DFT results

SrWO4(0 1 0) (Cmc2_1) (14.5 Å slab) was studied in PBEsol, where its IP equals 6.69 eV.

Within TASK, Li2CaI4(1 1 0) (C2/m) (13.0 Å slab) is found to have an IP of 6.92 eV.

Within r2SCAN, Cd5S2Se3(1 0 0) (C2) (14.2 Å slab) is found to have an IP of 5.97 eV.

Within HSE06, Pb2CdSeTe2(11-20) (P3m1) (8.7 Å slab) is found to have an IP of 5.21 eV.

MgHfAs2(11-20) (R-3m) (11.4 Å slab) was studied in r2SCAN, where its IP equals 4.43 eV.

Within PBEsol, K3In2Br5(1 1 0) (I4/mmm) (6.5 Å slab) is found to have an IP of 4.63 eV.

Within HSEsol, NaAuC2(1 1 0) (P4/mmm) (10.5 Å slab) is found to have an IP of 6.22 eV.

Within r2SCAN, In3Al2P3As2(1 0 0) (Imm2) (4.1 Å slab) is found to have an IP of 5.41 eV.

Within r2SCAN, AgInHfS3(0 1 0) (Cmcm) (15.0 Å slab) is found to have an IP of 5.07 eV.

The (110) surface of RbNa4I5 (C2/m) (8.8 Å film) was studied in HISS+SOC, where its IP equals 6.57 eV.

Within r2SCAN, B-Ta2O5(0 0 1) (5.4 Å slab) is found to have an IP of 7.81 eV.

Within r2SCAN, pyrite-type SiN2(0 0 1) (6.7 Å slab) is found to have an IP of 6.06 eV.

Within HSE06, the (110) surface of BaSrTe2 (P4/mmm) (6.8 Å film) is found to have an IP of 4.88 eV.

SrCu2Se2(10-11) (P-3m1) (9.5 Å slab) was studied in r2SCAN, where its IP equals 3.70 eV.

Within PBEsol, HgZn4S4Se(1 0 0) (Imm2) (7.8 Å slab) is found to have an IP of 5.67 eV.

Within r2SCAN, MgBeSe2(0 1 0) (Cm) (9.6 Å slab) is found to have an IP of 6.22 eV.